Simulation summary

At the r2SCAN+rVV10 level, ZrNaKSe₃ (C2/c) shows a hole mass (at 5° from [10−1]) of 0.51 m_e, a hole mass (at 4° from [101]) of 1.1 m_e and a hole mass (along b) of 1.2 m_e.

According to r2SCAN+U, Ge₂MoO₆ (C2/c) has an electron density of states mass of 3.7 m_e, an effective density of conduction states at 300 K of 1.8e+20 per cm³, a distance to the next conduction band of its spin of 0.09 eV, a distance to the conduction bottom of the other spin of 0.99 eV, a hole mass of 4.2 m_e and a hole density of states mass of 5.4 m_e.

At the r2SCAN meta-GGA level, Pt₄SrB₄ (I4/m) shows a plasma frequency of 3.67 eV, a rms Fermi velocity of 5.85 ×10⁵ m/s, a resistivity times mean free path of 22.0 ×10⁻¹⁶ Ω m², a lowest plasma frequency of 2.98 eV, a highest plasma frequency of 4.77 eV and a resistivity times mean free path along best axis of 13.6 ×10⁻¹⁶ Ω m².

According to r2SCAN+U, VMg₃₀CuO₃₂ (Pmmm) has a magnetisation of 0.039 T.

According to r2SCAN+rVV10 shifted to the HSE06 gap, RuAg₂TlCl₈ (P2/m) has a refractive index at long wavelengths of 2.41, an electronic permittivity of 5.83, a refractive index at 589 nm of 3.08, a birefringence at long wavelengths of 0.369, a birefringence at 589 nm of 1.368 and an onset of direct absorption at 1 per μm of 1.89 eV.

At the r2SCAN+U level, RhNiLa₂O₆ (P2₁/c) shows a formation energy of -2.51 eV per atom.

According to r2SCAN meta-GGA, AlCuPd₄ (C2/m) has a formation energy of -0.49 eV per atom.

At the r2SCAN meta-GGA level, Pt₂La₅As (I4/mcm) shows a volume of 28.2 Å³ per atom.

At the r2SCAN meta-GGA level, Sr4PbO5 (I4) shows a hole mass (in the ab plane) of 15 m_e and a hole mass (along c) of 0.32 m_e.

At the r2SCAN meta-GGA level, SrNiCuIn (R3m) shows an electrons per atom (filled shells, In 5p) of 3.0 and a band centre from the Fermi level (filled shells, In 5p) of -2.47 eV.

According to r2SCAN+U+rVV10 shifted to the HSE06 gap, TiCeNa₂Cl₈ (P2/m) has a refractive index at 589 nm (at 35° from a) of 1.67, a refractive index at 589 nm (along b) of 1.73 and a refractive index at 589 nm (at 37° from c) of 1.77.

At the r2SCAN meta-GGA level, Mg2Au6ZnAl (P-1) shows an interband ε2 (3 eV) of 8.2 and an interband ε2 (5 eV) of 4.4.